DFT results

Calculations on CsCl-type ScCd with GGA-PBE yield a density of states within about 0.2 eV of the Fermi energy of 1.061 states/eV per atom and an avg. Fermi velocity v_F of 3.322 10⁵ m/s.
With DFT-LDA, we obtain for beta-titanium a density of states within about 0.2 eV of the Fermi energy of 2.302 states/eV per atom and an avg. Fermi velocity v_F of 2.982 10⁵ m/s.
With PBE+D3(BJ), we obtain for Ag2HgBi (F-43m) a density of states within about 0.2 eV of the Fermi energy of 0.582 states/eV per atom and an avg. Fermi velocity v_F of 8.061 10⁵ m/s.
Calculations on Mn6AgZnN2 (P4/mmm) with DFT-LDA yield a density of states within about 0.2 eV of the Fermi energy of 1.010 states/eV per atom, a DOS spin polarization near E_F of -14.80 % and a highest spin magnetic moment among all atomic sites of 2.681 μB.
Calculations on Li2NiTiS4 (P2/m) (+2% strain along [001], no Poisson relaxation) with GGA-PBEsol yield a density of states within about 0.2 eV of the Fermi energy of 0.472 states/eV per atom, a DOS spin polarization near E_F of -29.96 %, a highest spin magnetic moment among all atomic sites of 0.232 μB, a strain energy per atom of 1.664 meV per atom and an axial stress under uniaxial loading (tensile positive) of 1.821 GPa.
With GGA-PBEsol, we obtain for Ag3Cd (P63/mmc) ([11-20] axis strained uniaxially by +1%) a density of states within about 0.2 eV of the Fermi energy of 0.227 states/eV per atom, a strain energy per atom of 0.525 meV per atom and an axial stress under uniaxial loading (tensile positive) of 0.823 GPa.
Calculations on Li2Mg4CoAu (R-3m) with GGA-PBEsol yield a density of states within about 0.2 eV of the Fermi energy of 0.529 states/eV per atom.
Calculations on WMo2Al (Ama2) ([001] axis strained uniaxially by -2.4%) with DFT-LDA yield a density of states within about 0.2 eV of the Fermi energy of 0.437 states/eV per atom.
Calculations on Pt3NiGeSi3 (Pm) (under 7.5 GPa) with LDA+SOC yield a density of states within about 0.2 eV of the Fermi energy of 0.271 states/eV per atom.
With rev-vdW-DF2, we obtain for NbWTe4 (P-6m2) ([1-100] axis strained uniaxially by -2%) a density of states within about 0.2 eV of the Fermi energy of 0.617 states/eV per atom, a strain energy per atom of 3.410 meV per atom and an axial stress under uniaxial loading (tensile positive) of -1.896 GPa.
Calculations on an atomically thin sheet of PdTiMoSe6 (biaxial in-plane strain ε = +2.4%) with GGA-PBE yield a density of states within about 0.2 eV of the Fermi energy of 0.273 states/eV per atom, a strain energy per atom of 9.004 meV per atom and a mean in-plane stress (σ_xx + σ_yy)/2 (negative in compression) of 1.626 N/m.
With LAK, we obtain for Y2FeAlO6 (Fm-3m) (under 10 GPa) a density of states within about 0.2 eV of the Fermi energy of 0.398 states/eV per atom, a DOS spin polarization near E_F of -100 % and a highest spin magnetic moment among all atomic sites of 0.881 μB.
Calculations on PbGe (F-43m) with GGA-PBE yield a density of states within about 0.2 eV of the Fermi energy of 0.195 states/eV per atom and an avg. Fermi velocity v_F of 7.951 10⁵ m/s.
Calculations on TiMg (Pm-3m) with GGA-PBEsol yield a density of states within about 0.2 eV of the Fermi energy of 0.831 states/eV per atom, an avg. Fermi velocity v_F of 2.164 10⁵ m/s and a ΔE relative to the CuPt-type structure of 85.71 meV per atom.
Calculations on Tl2VCS (P-6m2) with r²SCAN yield a density of states within about 0.2 eV of the Fermi energy of 0.120 states/eV per atom, a DOS spin polarization near E_F of 32.69 % and a highest spin magnetic moment among all atomic sites of 1.376 μB.
Calculations on CuAsS2 (P-4m2) (in the CuAsSe2 lattice) with DFT-LDA yield a density of states within about 0.2 eV of the Fermi energy of 0.412 states/eV per atom and an avg. Fermi velocity v_F of 3.043 10⁵ m/s.